Computed values

| compound | symmetry | method | result |
|---|---|---|---|
| Sc$_2$MgAg | Fm$\bar{3}$m, no. 225 | r²SCAN | bare Drude plasma energy 4.09 eV; lowest plasmon energy 11.57 eV; solar absorptance α$_s$ (opaque) 46 %; luminous transmittance of a 10 nm thick film 31 %; ⟨ε$_2$^inter⟩ (800–2500 nm) 19 |
| ZrNiRuIn | F$\bar{4}$3m, no. 216 | r²SCAN | bare Drude plasma energy 3.60 eV; lowest plasmon energy 14.22 eV; solar absorptance α$_s$ (opaque) 48 %; luminous transmittance of a 10 nm thick film 21 %; ⟨ε$_2$^inter⟩ (800–2500 nm) 28 |
| CaY$_2$Zn$_2$ | P4/mbm, no. 127 | r²SCAN | bare Drude plasma energy 2.36 eV; minimum Drude plasma frequency over polarization directions 1.26 eV; lowest plasmon energy 12.16 eV; localised surface plasmon Q factor (−ε$_1$/ε$_2$) for 633 nm light 0.67; solar absorptance α$_s$ (opaque) 39 %; luminous transmittance of a 10 nm thick film 41 % |
| Ca$_2$Rh$_3$P$_2$ | C2/m, no. 12 | r²SCAN | bare Drude plasma energy 3.41 eV; minimum Drude plasma frequency over polarization directions 1.82 eV; lowest plasmon energy 17.17 eV; localised surface plasmon Q factor (−ε$_1$/ε$_2$) for 633 nm light 0.04; solar absorptance α$_s$ (opaque) 46 %; luminous transmittance of a 10 nm thick film 34 % |
| CrSiSe$_2$F | P4/mmm, no. 123 | r²SCAN | bare Drude plasma energy 4.08 eV; minimum Drude plasma frequency over polarization directions 2.66 eV; lowest plasmon energy 16.50 eV; localised surface plasmon Q factor (−ε$_1$/ε$_2$) for 633 nm light 0.29; solar absorptance α$_s$ (opaque) 48 %; luminous transmittance of a 10 nm thick film 65 % |
| Zr$_3$Tc$_2$Au | P4/mmm, no. 123 | r²SCAN | bare Drude plasma energy 4.67 eV; minimum Drude plasma frequency over polarization directions 4.47 eV; lowest plasmon energy 12.16 eV; solar absorptance α$_s$ (opaque) 44 %; luminous transmittance of a 10 nm thick film 19 %; spectral width of the hyperbolic regime 0.00 eV |
| Sr$_3$Ag$_9$Ga$_2$ | Immm, no. 71 | r²SCAN | bare Drude plasma energy 4.22 eV; minimum Drude plasma frequency over polarization directions 3.52 eV; lowest plasmon energy 8.22 eV; localised surface plasmon Q factor (−ε$_1$/ε$_2$) for 633 nm light 1.1; solar absorptance α$_s$ (opaque) 26 %; luminous transmittance of a 10 nm thick film 34 % |
| Ti$_2$RhIr | Cmmm, no. 65 | r²SCAN | bare Drude plasma energy 5.60 eV; minimum Drude plasma frequency over polarization directions 5.14 eV; lowest plasmon energy 12.80 eV; solar absorptance α$_s$ (opaque) 42 %; luminous transmittance of a 10 nm thick film 19 %; spectral width of the hyperbolic regime 0.00 eV |